Computed values

Task: estimate the MACE-MPA-0 (machine-learned potential) result for AuTlTe2 (I-4m2) (-2.25% biaxial strain in the (001) plane, other dimensions held).
Answer: energy relative to the unstrained cell 5.257 meV/atom and mean in-plane stress, positive in tension -1.268 GPa

Task: estimate the MACE-MPA-0 (machine-learned potential) result for InGaAlP3 (Imm2).
Answer: elastic Debye temperature 383.5 K

Q: What does EAM (force field) give for TaW (Cmmm, no. 65) (+1.5% [100] uniaxial strain)?
A: The volume is 16.8 Å³/atom.

Q: What does MACE-MPA-0+D3(BJ) (machine-learned potential) give for 2H delafossite copper(I) gallium oxide (+0.8% biaxial strain parallel to (0001))?
A: The energy relative to the unstrained cell is 1.074 meV/atom and the mean in-plane stress, positive in tension is 1.891 GPa.